LuAgSSe (space group R-3m); r²SCAN+D4; computed band gap 1.8 eV
Cu3SbS4 (space group P-43m), uniaxially strained by +2.4% along [111]; DFT (LDA); computed band gap 0.0 eV [experiment: unstrained Cu3SbS4 (famatinite, I-42m): band gap = 0.74 eV (298 K)]
CaCu2SiS4 (space group I-42m); DFT-HSE06; computed band gap 3.1 eV
LaCoCd5 (space group P4/mmm), on the lattice of LaCoIn5; DFT-r2SCAN; computed band gap 0.0 eV
W3Rh (space group Immm), same cell size and shape as W3Ag; DFT-HSE06; computed band gap 0.0 eV
Sc2AsN (space group P4/mmm); WC; computed band gap 0.0 eV
B19 WIr, biaxial ε∥ = +0.75%, (100) plane; DFT-HSE06; computed band gap 0.0 eV
WMoN (space group P2/m); HISS; computed band gap 0.0 eV